Simulation summary

crystal	symmetry	system	theory	remark	effective mass of electrons [m_0]
Sn2Ge6Se7S	Cm	-	rev-vdW-DF2	-	0.22
ScSnGeSbSe5	P3m1	-	DFT-PBEsol	-	0.53
Cd4Se2STe	Pmm2	-	WC	-	0.06
ordered SnSe1.5S0.5	R-3m	-	mBJ	-	0.39
Mn2SeSO8	Amm2	-	DFT (r2SCAN)	-	0.54
NaLi2Sb	P6_3mc	-	DFT (LDA)	-	0.33
Ca2SbCl	P3m1	-	DFT-PBE	-	0.35
Cs4NaAgTa2S8	F222	-	DFT-PBE	-	1.64
Al2GaBAs4	P-42m	-	DFT-PBEsol	-	0.22
Ba4HfZrPb2O12	I4/mmm	-	WC	-	0.18
Mg4Zn2S3Te3	Cm	-	DFT (r2SCAN)	-	0.25
Sc5In3N8	Cmm2	-	DFT-PBEsol	doubtful	0.44
Cu3In2AlO6	C2/m	-	r2SCAN+rVV10	-	0.53
ordered GaSe0.5S0.5	P6_3mc	2D form, 1-layer-thick film	r2SCAN+D3(BJ)	-	0.46
ordered MoS0.25Se1.75	Cm	-	r2SCAN+D3(BJ)	-	0.64
MgZnCd2O4	Pm	-	DFT (r2SCAN)	-	0.19
SnGe3S6Se2	P1	-	r2SCAN+D3(BJ)	-	0.45
Na2Ga2Si3GeO12	P1	-	DFT-PBEsol	-	0.40
Ba2CaHfZr2O9	Amm2	-	DFT-PBEsol	-	0.55
KRbY2Cd2As4	Cm	-	DFT-PBEsol	doubtful	0.33
MoW2S6	Cm	-	DFT-PBE	doubtful	0.51
K2MgZnF6	Fm-3m	-	DFT-PBEsol	-	0.51
BiSbSe2Te	C2/m	sheet, 1 layer	PBE+D3(BJ)	-	0.10
ZrNCl	R-3m	sheet, 1 layer	r2SCAN+rVV10	-	0.54
Hf2SnGeO8	I-4m2	-	DFT-PBE	-	0.43
Sc6Ga2BAl3N12	P31m	-	DFT-PBE	-	0.34
InS	P6_3/mmc	2D form, layer count 2	DFT-PBEsol	-	0.21
Mg2AlInP2O10	P2_1	-	DFT-PBEsol	-	0.54
YGaInN3	Cc	-	DFT-PBE	-	0.33
SnGe2O6	C2	-	DFT-PBEsol	-	0.38
In3Ga3S2Se4	Cm	-	r2SCAN+D3(BJ)	-	0.17
Sb8S6Te5Se	Pm	-	r2SCAN+D3(BJ)	-	0.29